First-principles data

Calculations on SiGe in Cm (at 3 GPa) with HSE06 hybrid DFT yield a cell volume per atom of 20.7 A^3/atom.
With r2SCAN meta-GGA, we obtain for Rb2ScInIBr5 in P1 (remark: doubtful) a conduction-band effective mass of 1.24 m₀.
Calculations on CaCuPtSi₂ in I4̄m2 with optB86b-vdW yield a cell volume per atom of 16.8 A^3/atom.
With r2SCAN meta-GGA, we obtain for CuTlTe₂ in I4̄2d a lowest optical phonon frequency at Γ (imaginary shown as negative) of 37.94 cm⁻¹.
With PET-OMAD-S+D3(BJ) (machine-learned potential), we obtain for PtSnS₄ in C2/m a highest phonon frequency at q = 0 for the cell used in the calculation of 344.3 cm⁻¹.
Calculations on SrMg2Si2O7 in Imm2 with r2SCAN meta-GGA yield a conduction-band effective mass of 0.42 m₀.
With r2SCAN+D3(BJ), we obtain for VSSe in P6₃mc a magnetic moment per atom of 0.34 μB/atom.
Calculations on Au₂In₂Sb in P3̄m1 with MACE-MPA-0 (machine-learned potential) yield a formation energy of -0.14 eV atom⁻¹.